Crystal & Symmetry & Case & Theory & Remark & Result \\
\hline
orthorhombic Sr$_2$CdSe$_3$ & Immm & - & evGW0@r2SCAN & - & computed E$_g$ 2.7 eV \\
Hf2ZrTi3Al6 & C2/m & - & LAK & doubtful: it includes the strain energy of another functional's geometry & E$_{mix}$ (ref. HfTiAl$_2$ and ZrTiAl$_2$, both P4/mmm) 0.331 meV/atom \\
rock-salt strontia & Fm$\bar{3}$m & -0.8% axial strain in the [111] direction & rev-vdW-DF2 & - & strain energy E$_s$ 0.484 meV/atom; uniaxial stress (tension positive) -1.095 GPa \\
trigonal GaAlBP$_3$ & P3m1 & - & MS1 & - & reciprocal of the direction-averaged inverse hole effective mass 0.296 m_e \\
monoclinic AgSbO$_3$ (silver metaantimonate) & C2/m & - & hybrid DFT (HSE06) & - & enthalpy of formation -1.0 eV/atom \\
orthorhombic ordered WSi$_{1.75}$Ge$_{0.25}$ & Imm2 & - & vdW-DF3-opt1 & - & cell volume per atom 14 A^3/atom \\
rhombohedral Sc$_3$As$_2$ & R$\bar{3}$m & - & DFT (PBEsol) & - & enthalpy of formation -0.9 eV/atom \\
monoclinic LaZn$_2$Ge$_2$ & C2/m & - & DFT (r2SCAN) & - & DOS within ~0.2 eV of E$_F$ 0.371 states/eV per atom; directionally averaged bare plasma frequency 5.245 eV; ρ × λ (directional average) 13.83 10⁻¹⁶ Ω m² \\
monoclinic AuGaSeTe & Cc & - & DFT (PBEsol) & - & ⟨d$_{NN}$⟩ (Au site, 4-fold coordination) 2.642 Å \\
Ru2O2IBr3 & P1 & - & hybrid DFT (HSE06) & - & DOS within ~0.2 eV of E$_F$ 0.251 states/eV per atom \\
monoclinic ordered Sn$_{0.5}$Si$_2$Ge$_{0.5}$C$_2$ & Cm & - & DFT (PBEsol) & - & enthalpy of formation 0.2 eV/atom \\
Zr2AgIn & Pmm2 & - & hybrid DFT (HSE06) & doubtful: it includes the strain energy of another functional's geometry & enthalpy of formation -0.2 eV/atom \\